DFT results

r²SCAN gives the (001) surface plane of Er$_2$Ni$_2$In (Cmmm) (terminated by a half layer of Er, with Ni$_2$In beneath) a mean in-plane tensile surface stress of 1.1 N/m. r²SCAN predicts that the (011) surface plane of LaGaOS$_2$ (Pbcm) (GaS-terminated, with La beneath) has an outward relaxation of surface S atoms relative to the slab center of -0.07 Å and an outward relaxation of surface Ga atoms relative to the slab center of -0.72 Å. r²SCAN gives a dilute As solute in hexagonal yttrium disilicide (remark: it replaces Si; with a chemical potential of 0.0 eV for the replaced atom) a heat of solution with respect to the pure elemental solute of 0.01 eV. r²SCAN gives the (211) surface plane of sodalite-type Mg$_4$P$_6$N$_{12}$S (terminated by a half layer of N, with N beneath) a vacuum work function of 5.6 eV.